1. Zr3N2 in P-3m1: DFT-r2SCAN absorptive part of the interband relative permittivity at 0.5 eV 43, absorptive part of the interband relative permittivity at 0.75 eV 43, absorptive part of the interband relative permittivity at 1 eV 49, absorptive part of the interband relative permittivity at 1.25 eV 25, absorptive part of the interband relative permittivity at 1.5 eV 20, absorptive part of the interband relative permittivity at 2 eV 25
2. Sr₃Au₈Al₃ in C2/m, no. 12: DFT-r2SCAN reflectivity for light of wavelength 450 nm 58 %, reflectivity for light of wavelength 550 nm 60 %, reflectivity for light of wavelength 633 nm 65 %, reflectivity for light of wavelength 650 nm 66 %
3. C₁₆H₁₃Br₂NO in P2₁/m, no. 11: DFT-HSE06 calculated minimum direct energy gap 2.93 eV, calculated E_gap with SO coupling 2.93 eV
4. CaTh(PO₄)₂ in P1̄, no. 2: DFT-HSE06 calculated minimum direct energy gap 6.97 eV, calculated E_gap with SO coupling 7.00 eV, calculated Eg^dir (with SOC) 7.00 eV